Calculated properties

Q: What does LAK on r2SCAN geometries give for an In atom (bonded to 6 O; 3.33 Å from the defect) at an O vacancy holding one H (charge +1; as H on metal; the missing O was bonded to 3 Ga; nearest metals Ga at 1.6 Å, Ga at 2.1 Å, Ga at 2.7 Å, Ga at 2.8 Å and In at 3.3 Å) in amorphous InGaZnO4 generated with a cooling rate of 3 K/ps (remark: such values missed their lab check, which had only other elements; a learned potential made the glass; includes a lasting rearrangement of the glass)?
A: The indium-115 quadrupolar coupling C_Q is 154 MHz.